Computed values

DFT (r2SCAN) run on hcp-Ti symmetric tilt GB, GB plane (30-31), tilt axis [1-210] (remark: r2SCAN puts another bulk phase lower; may depend on the cell's size) finished: radius of the largest empty sphere, measured to the nearest atom center = 2.12 Å